We ran rev-vdW-DF2 on 6-atom In cluster on H-covered Si(100)-(2×1), each dimer atom bearing one H (lowest total energy among the structures sampled, no cluster-surface reaction) (remark: the same calculation in r2SCAN+rVV10 missed its lab check; a larger cell may hold a lower, longer shape; rests on an intact structure that is metastable against reacting with the surface) and found that its E<sub>b</sub> = [n E<sub>adatom</sub>/slab − E<sub>cluster</sub>/slab − (n − 1) E<sub>slab</sub>]/n is 0.60 eV, its energy to remove one atom from the cluster as an isolated adatom is 1.41 eV, its per-atom atomization energy of the supported cluster, to free atoms and the bare surface is 1.70 eV, its fragmentation energy, N → 4 + 2 atoms, both fragments adsorbed is 1.50 eV and its fragmentation energy, N → 3 + 3 atoms, both fragments adsorbed is 1.65 eV.
When MoO2Cl2 adsorbed on a full inhibitor layer of acetic acid (bound by AcOH + OH* → C2H3O2* + H2O; 3.4 per nm²), less one molecule per cell, on amorphous WO<sub>3</sub> with 4.1 OH/nm² (model of the native oxide on W) (cell footprint 1.46 nm²) is calculated with rev-vdW-DF2//r2SCAN+rVV10 (remark: not checked against measurements; one patch of a glass that a learned potential made), the energy change on adsorption of the intact molecule (negative if bound) is -0.65 eV.
When H interstitial in amorphous Ga<sub>2</sub>O<sub>3</sub> (charge +1, hydroxyl O bonded to Ga at 1.90 and 2.10 Å, next O at 2.39 Å from H) is calculated with DFT-r2SCAN (remark: a learned potential made the glass; this method's wavenumbers just missed their lab check), the harmonic O-H stretching frequency is 3622 cm-1, the length of the O–H bond is 0.973 angstrom and the net Bader charge of H is 0.60 e.
When a Pca2_1 Hf<sub>0.5</sub>Zr<sub>0.5</sub>O<sub>2</sub> (001) slab in vacuum (6 cation layers) (polar axis c, Hf and Zr in alternate planes, with 1 × (O replaced by N on the positive face and H⁺ added on the negative face) per 26 Å² cell) is calculated with r2SCAN+rVV10 (remark: the same calculation in HSE06 missed its lab check; sensitive to the arrangement of H; the k-mesh can miss a band edge), the bulk-referenced ionization potential of the positively polarized surface is 8.17 eV and the bulk-referenced ionization potential of the negatively polarized surface is 6.64 eV.
When a Hf atom (bonded to 4 O at 2.00 to 2.04 Å and 1 W at 3.18 Å; 2.5 Å into the amorphous HfO2 from the electrode's outer plane) in a stack of amorphous HfO<sub>2</sub> sandwiched between two W(110) electrodes is calculated with LAK ΔSCF on r2SCAN geometries (remark: atoms' shifts narrowly missed their lab check; one small model of the interface; the stack has a lower, rebuilt form; a final state screened by an electron from the metal, up to 1 eV under the poorly screened one; the oxide's binding energies are probably too high), the Hf 4f binding-energy shift from gaseous HfF<sub>4</sub> (Fermi-level reference for the solid, vacuum-level reference for the gas) is -9.33 eV.
When hexafluoroacetylacetone (enol) adsorbed on amorphous SiO2 with 4.1 OH per nm² (1.45 nm² cell) is calculated with HSE06-D3(BJ)//r2SCAN+rVV10 (remark: not checked against measurements; one patch of a glass that a learned potential made; the slab has a lower form), the energy change on adsorption of the intact molecule (negative if bound) is -0.84 eV.
When gaseous ReS⁺ (quintet, cation of: rhenium monosulfide) is calculated with r2SCAN-D4//ωB97X-D3(BJ) (remark: the triplet is spin-contaminated, so the true gap may differ much), the electronic energy of the triplet state with respect to the quintet state is 0.80 eV.
When an In atom (bonded to 5 O at 2.08 to 2.21 Å) in amorphous In-Ga-O with In:Ga = 1:1 (non-defective cell, melt-quench realization 4) is calculated with r2SCAN with semicore states (remark: such values missed their lab check, which had only other elements; a learned potential made the glass), the ¹¹⁵In NMR quadrupolar coupling parameter C_Q is 195 MHz.
When the gas-phase ion-pair formation e⁻ + NiCl2(NCMe) → NiCl2⁻ + MeCN⁺ + e⁻ (NCMe: acetonitrile) is calculated with ωB97M-V//ωB97X-D3(BJ) (remark: not checked against measurements), the thermochemical threshold at 0 K is 9.81 eV.
When the third transition state in the aqueous cleavage of the In-O bond of [In(OH)3-OSi(OH)3]⁻ (a cluster model of a silicate of In) by HCl (3 further explicit waters, etchant at 1 mol/L, its parts already together, a path on which the metal first binds the new group; at this point: In-O breaks) is calculated with ωB97M-V/SMD//B3LYP-D4, the In-O WBO (bond to leaving group) is 0.06, the IAO partial charge of the central In is 1.45 e and the leaving O atom charge (IAO) is -0.93 e.
We ran CCSD(T)//ωB97X-D3(BJ) on the gas-phase dissociative electron attachment e⁻ + SiMe(NH2)3 → Si(NH2)3⁻ + CH3 (remark: not checked against measurements) and found that its thermochemical threshold at 0 K is 3.22 eV.
When the reaction Al(CH3)2* + F* + Al(CH3)3(g) → Al(CH3)3* + AlF(CH3)2(g) at a top Al atom (originally bonded to 3 O and 3 F) on fluorinated α-Al2O3(0001), with 15.3 F per nm² (1.37 nm² cell) is calculated with rev-vdW-DF2//r2SCAN+rVV10 (remark: not checked against measurements), the reaction energy for uptake of the ligand is 1.11 eV.
When substitutional Cl at the Si site 0.4 Å below the Sc-terminated ScSi(010) surface (axes c < a < b, Cl relaxes off the site) is calculated with rev-vdW-DF2, the z(Cl) − z(top atoms of clean surface) is 1.26 angstrom, the off-centre displacement of the chlorine atom is 1.66 angstrom, the closest chlorine–scandium contact distance is 2.87 angstrom, the q<sub>Bader</sub>(Cl) is -0.86 e and the Δr<sub>max</sub> (host atoms) is 0.12 angstrom.
We ran HISS on interstitial O in amorphous InGaZnO<sub>4</sub> (cooling rate of 270 × 10¹² K/s) (at a site where it rests at charge 0 as a peroxide ion, with O bonded to Ga at 2.10 Å, In at 2.19 Å, Ga at 2.28 Å, and O bonded to In at 2.22 Å, In at 2.24 Å) (remark: a learned potential made the glass; not checked against measurements, and a related check on crystals missed; a single hole may be bound too weakly; one site in one model; includes a lasting rearrangement of the glass) and found that its effective correlation energy U_eff is -0.54 eV.
We ran a collision-limit estimate on ωB97M-V//PBE0-D3(BJ) on the gas-phase reaction Ga(CF3)Cl2 → Ga(CF3)Cl + Cl (remark: not checked against measurements) and found that its upper-bound log10 k(p→∞) at 200 °C, with k in s⁻¹ is -28.5, its upper-bound log10 k(p→∞) at 300 °C, with k in s⁻¹ is -20.6 and its upper-bound log10 k(p→∞) at 400 °C, with k in s⁻¹ is -15.0.
When gaseous Zn(OiPr)2 (name: diisopropoxozinc) is calculated with binary-encounter-Bethe (BEB) theory on Hartree-Fock orbitals with an ωB97M-V threshold (remark: not checked against measurements), the total electron impact ionisation cross-section at 70 eV is 20.9 Å², the total electron impact ionisation cross-section at 100 eV is 20.9 Å², the total electron impact ionisation cross-section at 200 eV is 17.4 Å², the total electron impact ionisation cross-section at 500 eV is 10.8 Å² and the total electron impact ionisation cross-section at 1000 eV is 6.69 Å².
When the gas-phase reaction Zr(iBu)Cl3 → ZrHCl3 + Me2C=CH2 is calculated with ωB97M-V//PBE0-D3(BJ) (remark: not checked against measurements), the ΔH_298K for the reaction is 123.7 kJ/mol, the Gibbs energy change on reaction at 298 K and 1 bar is 73 kJ/mol, the Gibbs energy change on reaction at 500 K and 1 bar is 36 kJ/mol and the Gibbs energy change on reaction at 700 K and 1 bar is 0.0 kJ/mol.
We ran r2SCAN+rVV10 on P42/nmc tetragonal HfO<sub>2</sub> containing 3.12% lutetium and 3.12% tantalum on the metal sites (relaxed lattice parameters and positions (zero stress), one Hf<sub>30</sub>LuTaO<sub>64</sub> SQS, no configurational averaging) and found that its effective number of nearest neighbors of Lu is 7.4, its mean bond distance of Lu to its bonded neighbours is 2.261 angstrom, its effective number of nearest neighbors of Hf is 6.6, its mean bond distance of Hf to its bonded neighbours is 2.135 angstrom, its effective number of nearest neighbors of Ta is 5.1 and its mean bond distance of Ta to its bonded neighbours is 1.968 angstrom.
When an O atom (bonded to 2 In and 1 Ga; 2.94 Å from the defect) at interstitial H (charge +1; as a hydroxyl; nearest metals In at 2.5 Å, Ga at 2.5 Å, In at 2.6 Å, Ga at 3.0 Å and Ga at 3.0 Å) in In-Ga-Zn oxide (amorphous, 1:2:1 metal atomic ratio) is calculated with LAK on r2SCAN geometries (remark: such values missed their lab check; a learned potential made the glass; includes a lasting rearrangement of the glass), the ¹⁷O C_Q is 4.19 MHz.
When gaseous B(vinyl)2 (name: divinylboron) is calculated with PBE0-D3(BJ)//ωB97X-D3(BJ) (remark: not checked against measurements), the vertical ionization energy is 6.49 eV, the adiabatic IP is 6.44 eV, the vertical EA is 0.17 eV, the EA_adiab is 0.59 eV and the VDE (anion) is 0.91 eV.
We ran RPBE//rev-vdW-DF2 on the dissociation of adsorbed CH<sub>3</sub>N into adsorbed CH<sub>2</sub>N and H on Mo/N-terminated β-Mo<sub>2</sub>N(001) and found that its intrinsic activation energy of the surface step, from the adsorbed reactant is 0.60 eV.
We ran RPBE on Rh substituting for Sc in an off-center position in Al<sub>3</sub>Sc in Pm-3m (remark: not checked against measurements) and found that its ΔE<sub>f</sub> relative to the most stable Rh site (Al-rich limit set by E<sub>f</sub> = 0 for a native defect) is 0.00 eV, its ΔE<sub>f</sub> relative to the most stable Rh site (Sc-rich limit set by E<sub>f</sub> = 0 for a native defect) is 2.72 eV and its ΔE<sub>f</sub> relative to the most stable Rh site (midpoint chemical potentials) is 1.24 eV.
When wz-AlN:Be,Ge with 16.7% Be and 16.7% Ge as percentages of all cation sites (cell and ions relaxed to zero stress, one Al<sub>32</sub>Be<sub>8</sub>Ge<sub>8</sub>N<sub>48</sub> SQS cell, single ferroelectric domain) is calculated with DFT-PBEsol (remark: the same calculation in r2SCAN+rVV10 missed its lab check), the 33 component of the piezoelectric strain tensor d is 4.5 pm/V, the 31 component of the piezoelectric strain tensor d is -1.9 pm/V, the 15 component of the piezoelectric strain tensor d is -2.5 pm/V and the d<sub>33</sub>,f of a substrate-clamped film along the c axis is 3.48 pm/V.
We ran a collision-limit estimate on ωB97M(2)//PBE0-D3(BJ) on the gas-phase reaction BiMe2(tBu) → BiMe2 + tBu (remark: not checked against measurements) and found that its upper-bound log10 k(p→∞) at 200 °C, with k in s⁻¹ is -1.3, its upper-bound log10 k(p→∞) at 300 °C, with k in s⁻¹ is 2.3 and its upper-bound log10 k(p→∞) at 400 °C, with k in s⁻¹ is 4.9.
We ran DFT-HSE06 on oxygen-vacancy–hydrogen complex near the interface of an amorphous SiO<sub>2</sub> film on amorphous InGaZnO<sub>4</sub> (2.2 angstroms inside the InGaZnO<sub>4</sub> (amorphous) from interface 1) (remark: one site in one model; shallow levels aren't counted; the passivant doesn't stay bonded at the defect; includes a wider rearrangement of the stack; its depth differs with its charge) and found that its stable defect charge from VBM to CBM of amorphous InGaZnO<sub>4</sub> is 3 e.
When monolayer SnSe in the SnS structure (ε<sub>xx</sub> = ε<sub>yy</sub> = -4%, geometry optimized from a polar structure) is calculated with r2SCAN+rVV10 (remark: not checked against measurements), the closest Sn–Se contact around 5-coordinate Sn is 2.70 angstrom and the d<sub>max</sub>(Sn–Se) for 5-coordinated Sn is 3.17 angstrom.
When δ-Ni<sub>2</sub>Al<sub>3</sub> (structure optimized with r2SCAN) is calculated with DFT-HSE06, the ⟨v<sub>F</sub>⟩ is 10.1 ×10⁵ m/s.
When polar orthorhombic (Pca21) HfO<sub>2</sub> with In on 12.5% of the cation sites and compensating vacancies on 3.12% of the O sites (cell relaxed to zero stress, single Hf<sub>28</sub>In<sub>4</sub>O<sub>62</sub> SQS, all units switched together through Pbcm, oxygen penetrating the cation planes) is calculated with DFT (LDA) (remark: the same calculation in r2SCAN+rVV10 missed its lab check; real films switch at far lower fields), the forward intrinsic coercive field (maximum-slope estimate from the switching path) is 17.8 MV/cm and the intrinsic switching field from the maximum slope of the energy path, backward is 18.0 MV/cm.
We ran ωB97M-V//ωB97X-D3(BJ) on gaseous MgCp⁻ (anion of: (cyclopentadienyl)magnesium) and found that its lowest-energy spin multiplicity is 1.
When the gas-phase reaction Ru(EtCp)Me(CO)2 + H2 → Ru(EtCp)H(CO)2 + CH4 is calculated with transition-state theory on ωB97M(2)//PBE0-D3(BJ) (remark: not checked against measurements; oxidative addition wasn't searched), the log10 of the reaction frequency per molecule (s⁻¹) in 100 Pa of co-reactant at 200 °C is -19.0, the log10 of the reaction frequency per molecule (s⁻¹) in 100 Pa of co-reactant at 300 °C is -14.9 and the log10 of the reaction frequency per molecule (s⁻¹) in 100 Pa of co-reactant at 400 °C is -12.0.
When Cu on Si's site in Si2N2O in Cmc21 (charge -1, spin 1, about C1 symmetry) is calculated with r2SCAN on HSE06 geometries, the total net spin on copper atoms is 0.93 electrons, the total net spin on nitrogen atoms is 0.85 electrons, the total net spin on oxygen atoms is 0.17 electrons and the total net spin on silicon atoms is 0.05 electrons.
We ran DD-RSH-CAM on a palladium dopant on an indium site in zinc-blende InP in F-43m (remark: less sure for a partly filled d or f shell) and found that its donor level (+1/0) above E<sub>v</sub> is 0.27 eV, its donor level (+1/0) below E<sub>c</sub> is 1.18 eV, its acceptor level (0/−1) above E<sub>v</sub> is 0.56 eV and its acceptor level (0/−1) below E<sub>c</sub> is 0.89 eV.